Calculated properties

γ-TaNO, +1.6% biaxial strain in the (001) plane by r2SCAN meta-GGA (remark: doubtful) -> direction-averaged hole mass mh (harmonic mean) 1.308 m_0, strain energy 10.10 meV per atom
CsRbLi₄Cl₆ (C2/m), +1% biaxial strain in the (001) plane, other dimensions held by HSE06@PBE -> calculated band gap 6.35 eV